First-principles data

At the DFT (r2SCAN) level, palladium indium antimonide (Pd$_6$InSb) (space group P4/mmm) shows a σ$_{abs}$/V for a small spherical nanoparticle in water at λ = 400–700 nm of 14 μm²/μm³ and a σ$_{abs}$/V for a small spherical nanoparticle in water at λ = 700–1350 nm of 3.0 μm²/μm³.
According to DFT (r2SCAN), Rh$_4$In$_3$Al intermetallic (space group P4/mmm) has a σ$_{abs}$/V for a small spherical nanoparticle in water at λ = 400–700 nm of 19 μm²/μm³ and a σ$_{abs}$/V for a small spherical nanoparticle in water at λ = 700–1350 nm of 6.2 μm²/μm³.
According to DFT (r2SCAN), zirconium tin telluride (ZrSnTe) (space group P4/nmm) has a σ$_{abs}$/V for a small spherical nanoparticle in water at λ = 400–700 nm of 9.3 μm²/μm³ and a σ$_{abs}$/V for a small spherical nanoparticle in water at λ = 700–1350 nm of 3.2 μm²/μm³.
At the DFT (r2SCAN) level, BaIn$_5$ intermetallic (space group Cmmm) shows a σ$_{abs}$/V for a small spherical nanoparticle in water at λ = 400–700 nm of 11 μm²/μm³ and a σ$_{abs}$/V for a small spherical nanoparticle in water at λ = 700–1350 nm of 2.4 μm²/μm³.
At the DFT (r2SCAN) level, Ti2FeRu (space group Fm-3m) shows a σ$_{abs}$/V for a small spherical nanoparticle in water at λ = 400–700 nm of 6.6 μm²/μm³ and a σ$_{abs}$/V for a small spherical nanoparticle in water at λ = 700–1350 nm of 2.3 μm²/μm³.
At the DFT (r2SCAN) level, Cu4Zn5Al (space group C2/m) shows a σ$_{abs}$/V for a small spherical nanoparticle in water at λ = 400–700 nm of 17 μm²/μm³ and a σ$_{abs}$/V for a small spherical nanoparticle in water at λ = 700–1350 nm of 2.5 μm²/μm³.
According to r2SCAN+rVV10, indium aluminum selenide (InAlSe$_2$) (space group I4/mcm) has a σ$_{abs}$/V for a small spherical nanoparticle in water at λ = 400–700 nm of 9.2 μm²/μm³ and a σ$_{abs}$/V for a small spherical nanoparticle in water at λ = 700–1350 nm of 5.4 μm²/μm³.
At the DFT (r2SCAN) level, Sc$_5$Rh$_4$Zn intermetallic (space group P4/mmm) shows a σ$_{abs}$/V for a small spherical nanoparticle in water at λ = 400–700 nm of 23 μm²/μm³ and a σ$_{abs}$/V for a small spherical nanoparticle in water at λ = 700–1350 nm of 5.7 μm²/μm³.
At the r2SCAN+rVV10 level, yttrium bismuth telluride (Y$_5$Bi$_4$Te) (space group Immm) shows a σ$_{abs}$/V for a small spherical nanoparticle in water at λ = 400–700 nm of 11 μm²/μm³ and a σ$_{abs}$/V for a small spherical nanoparticle in water at λ = 700–1350 nm of 4.1 μm²/μm³.
At the DFT (r2SCAN) level, SrAu$_3$ intermetallic (space group Pmmm) shows a σ$_{abs}$/V for a small spherical nanoparticle in water at λ = 400–700 nm of 16 μm²/μm³ and a σ$_{abs}$/V for a small spherical nanoparticle in water at λ = 700–1350 nm of 11 μm²/μm³.
At the DFT (r2SCAN) level, magnesium zirconium nitride (MgZr$_3$N$_4$) (space group I4/mmm) shows a σ$_{abs}$/V for a small spherical nanoparticle in water at λ = 400–700 nm of 38 μm²/μm³ and a σ$_{abs}$/V for a small spherical nanoparticle in water at λ = 700–1350 nm of 5.3 μm²/μm³.
According to DFT (r2SCAN), Mg4ZnGa (space group R-3m) has a σ$_{abs}$/V for a small spherical nanoparticle in water at λ = 400–700 nm of 15 μm²/μm³ and a σ$_{abs}$/V for a small spherical nanoparticle in water at λ = 700–1350 nm of 4.3 μm²/μm³.
According to DFT (r2SCAN), Hf$_2$PdPt intermetallic (space group Pmn2$_1$) has a σ$_{abs}$/V for a small spherical nanoparticle in water at λ = 400–700 nm of 17 μm²/μm³ and a σ$_{abs}$/V for a small spherical nanoparticle in water at λ = 700–1350 nm of 5.8 μm²/μm³.
According to DFT (r2SCAN), MgPt$_4$ intermetallic (space group Imma) has a σ$_{abs}$/V for a small spherical nanoparticle in water at λ = 400–700 nm of 13 μm²/μm³ and a σ$_{abs}$/V for a small spherical nanoparticle in water at λ = 700–1350 nm of 2.9 μm²/μm³.
According to DFT (r2SCAN), MgNiIn intermetallic (space group Pnma) has a σ$_{abs}$/V for a small spherical nanoparticle in water at λ = 400–700 nm of 21 μm²/μm³ and a σ$_{abs}$/V for a small spherical nanoparticle in water at λ = 700–1350 nm of 5.4 μm²/μm³.
According to DFT (r2SCAN), nickel iridium boride (Ni$_3$IrB$_2$) (space group C2/m) has a σ$_{abs}$/V for a small spherical nanoparticle in water at λ = 400–700 nm of 17 μm²/μm³ and a σ$_{abs}$/V for a small spherical nanoparticle in water at λ = 700–1350 nm of 5.2 μm²/μm³.
At the DFT (r2SCAN) level, BaIr2Ga2B (space group P4/mmm) shows a σ$_{abs}$/V for a small spherical nanoparticle in water at λ = 400–700 nm of 14 μm²/μm³ and a σ$_{abs}$/V for a small spherical nanoparticle in water at λ = 700–1350 nm of 5.8 μm²/μm³.
According to DFT (r2SCAN), Sr$_3$Mg$_2$In$_7$ intermetallic (space group R-3m) has a σ$_{abs}$/V for a small spherical nanoparticle in water at λ = 400–700 nm of 15 μm²/μm³ and a σ$_{abs}$/V for a small spherical nanoparticle in water at λ = 700–1350 nm of 3.9 μm²/μm³.
At the DFT (r2SCAN) level, CaAu2InAl (space group P4/nmm) shows a σ$_{abs}$/V for a small spherical nanoparticle in water at λ = 400–700 nm of 26 μm²/μm³ and a σ$_{abs}$/V for a small spherical nanoparticle in water at λ = 700–1350 nm of 4.1 μm²/μm³.
At the DFT (r2SCAN) level, PtCuAu intermetallic (space group Cmcm) shows a σ$_{abs}$/V for a small spherical nanoparticle in water at λ = 400–700 nm of 20 μm²/μm³ and a σ$_{abs}$/V for a small spherical nanoparticle in water at λ = 700–1350 nm of 4.4 μm²/μm³.
At the DFT (r2SCAN) level, La$_2$AgAu$_3$Zn$_4$ intermetallic (space group P-4m2) shows a σ$_{abs}$/V for a small spherical nanoparticle in water at λ = 400–700 nm of 28 μm²/μm³ and a σ$_{abs}$/V for a small spherical nanoparticle in water at λ = 700–1350 nm of 4.0 μm²/μm³.
According to DFT (r2SCAN), Ba$_2$Ag$_5$Ga$_4$ intermetallic (space group C2/m) has a σ$_{abs}$/V for a small spherical nanoparticle in water at λ = 400–700 nm of 20 μm²/μm³ and a σ$_{abs}$/V for a small spherical nanoparticle in water at λ = 700–1350 nm of 6.2 μm²/μm³.
At the DFT (r2SCAN) level, Ca$_3$Cu$_2$Zn$_7$ intermetallic (space group R-3m) shows a σ$_{abs}$/V for a small spherical nanoparticle in water at λ = 400–700 nm of 30 μm²/μm³ and a σ$_{abs}$/V for a small spherical nanoparticle in water at λ = 700–1350 nm of 2.8 μm²/μm³.
At the DFT (r2SCAN) level, CaIr2Al3 (space group Cmcm) shows a σ$_{abs}$/V for a small spherical nanoparticle in water at λ = 400–700 nm of 26 μm²/μm³ and a σ$_{abs}$/V for a small spherical nanoparticle in water at λ = 700–1350 nm of 6.8 μm²/μm³.
At the DFT (r2SCAN) level, Zr$_3$Rh$_5$ intermetallic (space group Cmcm) shows a σ$_{abs}$/V for a small spherical nanoparticle in water at λ = 400–700 nm of 10 μm²/μm³ and a σ$_{abs}$/V for a small spherical nanoparticle in water at λ = 700–1350 nm of 3.9 μm²/μm³.
According to DFT (r2SCAN), Ca3IrIn (space group Fmmm) has a σ$_{abs}$/V for a small spherical nanoparticle in water at λ = 400–700 nm of 29 μm²/μm³ and a σ$_{abs}$/V for a small spherical nanoparticle in water at λ = 700–1350 nm of 6.4 μm²/μm³.
According to DFT (r2SCAN), Ni8Ge2P (space group Immm) has a σ$_{abs}$/V for a small spherical nanoparticle in water at λ = 400–700 nm of 22 μm²/μm³ and a σ$_{abs}$/V for a small spherical nanoparticle in water at λ = 700–1350 nm of 4.9 μm²/μm³.
According to DFT (r2SCAN), Ba2Pd2Cu (space group Immm) has a σ$_{abs}$/V for a small spherical nanoparticle in water at λ = 400–700 nm of 18 μm²/μm³ and a σ$_{abs}$/V for a small spherical nanoparticle in water at λ = 700–1350 nm of 6.8 μm²/μm³.
At the DFT (r2SCAN) level, hafnium niobium copper silicide (HfNbCu$_2$Si$_4$) (space group P4mm) shows a σ$_{abs}$/V for a small spherical nanoparticle in water at λ = 400–700 nm of 11 μm²/μm³ and a σ$_{abs}$/V for a small spherical nanoparticle in water at λ = 700–1350 nm of 3.4 μm²/μm³.
According to DFT (r2SCAN), barium calcium germanide (BaCaGe$_3$) (space group Cmcm) has a σ$_{abs}$/V for a small spherical nanoparticle in water at λ = 400–700 nm of 14 μm²/μm³ and a σ$_{abs}$/V for a small spherical nanoparticle in water at λ = 700–1350 nm of 8.8 μm²/μm³.
At the DFT (r2SCAN) level, Ca$_4$InSn$_3$ intermetallic (space group Pmm2) shows a σ$_{abs}$/V for a small spherical nanoparticle in water at λ = 400–700 nm of 13 μm²/μm³ and a σ$_{abs}$/V for a small spherical nanoparticle in water at λ = 700–1350 nm of 5.4 μm²/μm³.
At the DFT (r2SCAN) level, barium bismuth oxide (Ba$_4$Bi$_3$O$_{11}$) (space group Amm2) shows a σ$_{abs}$/V for a small spherical nanoparticle in water at λ = 400–700 nm of 8.9 μm²/μm³ and a σ$_{abs}$/V for a small spherical nanoparticle in water at λ = 700–1350 nm of 3.8 μm²/μm³.